Calculated properties

Cd2GeSiO6 [R3] (+2.4% uniaxial strain along [0001], other dimensions held) was studied in DFT-PBEsol, where its wavenumber of the lowest-lying optical phonon at the Brillouin zone centre (negative if imaginary) equals 103.4 cm-1, its average electronic part of the relative permittivity equals 4.551, its mean long-wavelength refractive index equals 2.133 and its linear birefringence (e-ray index minus o-ray index) equals 0.091.
Within MACE-MPA-0 (machine-learned potential), HfTa4C5 [No. 71] (uniaxial strain ∥ [001]: +0.5%) is found to have a ΔE vs. the undeformed cell of 0.474 meV/atom and a longitudinal stress in uniaxial tension (+) or compression (−) of 2.671 GPa.